Simulation summary

Cu2 Ge1 Mn1 O4 (space group Pc) / r2SCAN / net magnetic moment μ: 0.00 μB per atom
cementite (Fe<sub>3</sub>C) (space group Pnma), [001] axis strained uniaxially by -2% / RPBE / net magnetic moment μ: 1.43 μB per atom; vs observed: unstrained Fe3C (cementite, Pnma): saturation moment per atom = 1.2 μB (291 K, average per Fe atom at 18 C)